Computed values

At the PET-OMat-S (machine-learned potential) level, the (10-11) surface of Li2HfN2 (space group P-3m1) (10.0 Å film) shows a surface formation energy of 2.23 J/m2.
According to PET-OMat-S (machine-learned potential), the (10-10) surface of NiAs-type NiTe (space group P63/mmc) (6.9 Å film) has a surface formation energy of 0.40 J/m2.
At the r2SCAN+D3(BJ) level, the CdTe2Zn (11-20) surface (space group P3m1) (13.3 Å thick) (remark: doubtful: it includes the strain energy of another functional's geometry) shows a surface formation energy of 0.33 J/m2.
According to LDA, the MgAgAs-type AuScSn (110) surface (6.9 Å thick) (remark: doubtful: it includes the strain energy of another functional's geometry) has a surface formation energy of 1.69 J/m2.
At the GGA-PBE level, the hcp elemental iron (10-10) surface (4.3 Å thick) (remark: doubtful) shows a surface formation energy of 3.07 J/m2. When Fe (bcc, Im-3m) is measured, the mean surface energy is 2.1 J/m².
According to GGA-PBEsol, the (11-20) surface of Ca2Cl3Br (space group P-6m2) (9.4 Å film) has a surface formation energy of 0.11 J/m2.
At the PET-OMat-S+D3(BJ) (machine-learned potential) level, the As2STe2 (010) surface (space group C2/m) (3.9 Å thick) shows a surface formation energy of 0.33 J/m2.
According to WC, the AlAs2Sc (11-20) surface (space group R-3m) (7.6 Å thick) (remark: doubtful: it includes the strain energy of another functional's geometry) has a surface formation energy of 1.00 J/m2.
According to GGA-PBE, the (100) surface of TaWMo (space group Fmm2) (4.8 Å film) (remark: doubtful: it includes the strain energy of another functional's geometry) has a surface formation energy of 3.50 J/m2.
According to r²SCAN, the MoN2Ti3 (010) surface (space group Imm2) (8.3 Å thick) has a surface formation energy of 2.00 J/m2.
According to MS2, the Al2BInP4 (11-20) surface (space group P3m1) (9.4 Å thick) (remark: doubtful: it includes the strain energy of another functional's geometry) has a surface formation energy of 0.38 J/m2.
According to GGA-PBEsol, the (010) surface of Fe3Co (space group Cmmm) (6.0 Å film) (remark: doubtful: it includes the strain energy of another functional's geometry) has a surface formation energy of 2.75 J/m2.
According to GGA-PBEsol, the (11-20) surface of Al2PAs (space group R3m) (13.8 Å film) has a surface formation energy of 0.89 J/m2.
According to GGA-PBE, the (11-20) surface of FePd (space group R-3m) (8.1 Å film) has a surface formation energy of 1.64 J/m2.
According to PET-OMAD-S+D3(BJ) (machine-learned potential), the calcium bromide chloride (110) surface (space group P2/m) (14.2 Å thick) has a surface formation energy of 0.42 J/m2.
At the PET-MAD-S 1.6+D3(BJ) (machine-learned potential) level, the Sb2SeTe2 (010) surface (space group Cm) (6.3 Å thick) shows a surface formation energy of 0.53 J/m2.